| compound | case | method | remark | log10 of the backward rate constant (s⁻¹) at 250 °C |
|---|---|---|---|---|
| bare TiN(100) surface | reaction [C2H5S]* + Mo(CO)6 → [C2H5S]Mo(CO)5* + CO at a full inhibitor layer of ethanethiol (bound by EtSH → C2H5S* + ½ H2; 5.0 per nm²), less one molecule per cell,, 1.78 nm² cell, gas at 10 Pa | transition-state theory on optB88-vdW//r2SCAN+rVV10 | not checked against measurements; other bonds change too; with estimated vibrations | 10.2 |